| Formula | Space group | Functional | Electronic mean free path ℓ at room temperature calculated with r²SCAN [nm] |
|---|---|---|---|
| Cu1 Rh1 Te2 | #164 | phonons alone in r2SCAN, at 300 K | 6.5 |
| Ge1 In3 O6 | #36 | phonons alone in r2SCAN, at 300 K | 12.1 |
| La2 Zn17 | #166 | phonons alone in r2SCAN, at 300 K | 11.6 |